According to r2SCAN+rVV10, CsSmSiS4 (P212121) has an enthalpy of formation of -1.70 eV per atom.
At the r2SCAN meta-GGA level, ScMgON (P4/mmm) shows an enthalpy of formation of -2.50 eV per atom.